First-principles data

glassy InGaZnO4, O atom (bonded to 1 In, 1 Ga and 1 Zn; 1.74 Å from the defect) at interstitial H (charge +1; as a hydroxyl; nearest metals Ga at 2.4 Å, Zn at 2.5 Å, In at 2.7 Å, Ga at 2.8 Å and In at 3.1 Å)
functional: DFT (r2SCAN)
remark: such values missed their lab check; a learned potential made the glass
quadrupole coupling C_Q of ¹⁷O: 4.35 MHz
field-gradient asymmetry η: 0.38